{"compound": "La2Ti2O7", "space_group": "Cmc21", "system": "biaxially strained by -1.5% in the (010) plane", "experimental value": "unstrained La2Ti2O7 (monoclinic perovskite, P21): band gap = 3.8 eV", "method": "HSEsol", "calculated band gap [eV]": 4.3}
{"compound": "PbSrRu2O6", "space_group": "P4mm", "system": "fixed PbSrSn2O6 cell", "method": "DFT-LDA", "calculated band gap [eV]": 0.0}